Simulation summary

Task: estimate the r2SCANh result for Al-site Zn (Zn_{Al}) in ordered Ga₀.₅Al₀.₅N (P3m1) (doped with 11.1% zinc).
Answer: calculated widest gap near the Fermi level 3.667 eV and calculated gap between filled and empty levels 0.000 eV